Cmc21 Ca3Ti2O7(100) on P63/mmc CuAlO2(10-10) | r²SCAN+rVV10 with HSE06 band edges | E_v(Ca3Ti2O7) - E_v(CuAlO2): 0.02 eV | E_c(Ca3Ti2O7) - E_c(CuAlO2): 0.55 eV
V5Si3 on Si(110), with segregated H | r²SCAN with HSE06 band edges (remark: this method failed its lab check) | Schottky barrier Φ_n: 0.48 eV | Schottky barrier Φ_p: 0.64 eV